crystal  space group  case  method  remark  result
Ca2AgSi2  C2/m  -  DFT (PBEsol)  -  compression modulus 64 GPa
monoclinic Ga2Si5O13  C2/c, No. 15  -  r²SCAN+rVV10  -  modulus of rigidity (G) 174 GPa; tensile modulus 437 GPa
RbTaMoSe2S2  Pmm2  -  r²SCAN+rVV10  -  compression modulus 53 GPa
monoclinic Ga3In2Na5O10  C2/m, No. 12  (151) face  r²SCAN+rVV10  -  VBM depth below vacuum 5.26 eV
orthorhombic Be4ZnTe5  Cmc21, No. 36  -  r2SCAN meta-GGA  -  modulus of rigidity (G) 38 GPa; tensile modulus 93 GPa
monoclinic SnGa7Mg16Ag8PS31  Cm, No. 8  -  r²SCANh  -  volume per atom 22.3 Å³ per atom
Na2GeHTe3O12F  Cm  -  r2SCAN meta-GGA  -  volume per atom 12.4 Å³ per atom
tetragonal Ta5H4S2  I4/mmm, No. 139  (001) face  r2SCAN meta-GGA  -  surface formation energy 0.22 J/m^2
cubic Ag12Sc  Im-3, No. 204  -  r2SCAN meta-GGA  -  formation energy 0.04 eV per atom
triclinic Ga4Hf12Y6N9  P-1, No. 2  -  r2SCAN meta-GGA  -  volume per atom 16.4 Å³ per atom
triclinic N2O7S3F6  P1, No. 1  (10-4) face  r²SCAN+rVV10  -  surface formation energy 0.13 J/m^2
tetragonal PdRh3Fe2  P4/mmm, No. 123  -  r2SCAN meta-GGA  -  volume per atom 13.6 Å³ per atom
cubic ZrP  Fm-3m, No. 225  (100) face  r2SCAN meta-GGA  -  surface formation energy 0.79 J/m^2
wolframite-type TaGaO4  P2/c, No. 13  (11-1) face  r2SCAN meta-GGA  -  surface formation energy 1.04 J/m^2
Ni5Al2O8  Immm  -  r²SCAN+U  the magnetic order is undecided  largest local moment 1.73 μ_B; saturation magnetic polarisation Js 0.17 T; ferromagnetic stabilization energy relative to the lowest competing magnetic order -93 meV per magnetic atom
Sr2ZrTiN4  P4/nmm  -  r2SCAN meta-GGA  -  theoretical energy gap 1.38 eV